1. amorphous InGaZnO4 (cooled at 270 K/ps), In atom (neighbours O at 2.01, 2.06, 2.14, 2.26, 2.36 and 2.51 Å; nearest metal Ga at 3.01 Å; 5.23 Å from the defect) at an O vacancy (charge +1; the missing O was bonded to 2 Ga and 1 Zn; nearest metals Ga at 1.8 Å, Ga at 2.0 Å, Zn at 2.5 Å, Zn at 3.1 Å and In at 3.3 Å): r2SCAN meta-GGA (remark: a learned potential made the glass; this form is never the stable one in HSE06) s-orbital spin population in the atom's PAW sphere 0.001 electrons, p contribution to the atom's net spin in its projector augmented-wave (PAW) sphere 0.000 electrons, on-site d spin population (PAW sphere) 0.000 electrons